Simulation summary

Within r2SCAN, Ge on Ga's site next to O on N's site in wurtzite GaN (P63mc) (charge 0) is found to have a Bader charge of Ga (mean over 2 atoms 2.2 Å from the defect's centre) of 1.66 e, a Bader charge of Ga (one atom 2.3 Å from the defect's centre) of 1.67 e, a Bader charge of N (mean over 2 atoms 2.8 Å from the defect's centre) of -1.60 e, a Bader charge of N (one atom 2.9 Å from the defect's centre) of -1.61 e, a Bader charge of N (one atom 3.0 Å from the defect's centre) of -1.60 e and a Bader charge of Ga (one atom 3.1 Å from the defect's centre) of 1.61 e.

Within r2SCAN, interstitial Ga in InGaZnO4 (P2/m) (Ga and Zn ordered in rows, charge +3) (remark: metastable, as the same atoms form a lower defect) is found to have a Bader charge of Ga (one atom 1.3 Å from the defect's centre) of 1.92 e, a Bader charge of Zn (one atom 1.3 Å from the defect's centre) of 1.22 e, a Bader charge of O (mean over 2 atoms 1.5 Å from the defect's centre) of -1.29 e, a Bader charge of O (one atom 2.1 Å from the defect's centre) of -1.30 e, a Bader charge of O (one atom 2.7 Å from the defect's centre) of -1.31 e and a Bader charge of Ga (one atom 2.8 Å from the defect's centre) of 1.93 e.